| formula | method | remark | standard deviation among samples of the long-range migration barrier measured from the deepest site, charge +1 [eV] |
|---|---|---|---|
| H_i defect in amorphous In-Ga-Zn oxide, cation ratio In:Ga:Zn = 1:1:2 | HSE06 (relaxed in HSE06) | a learned potential made the glass; the activation energy is too high, to judge by measurements | 0.16 |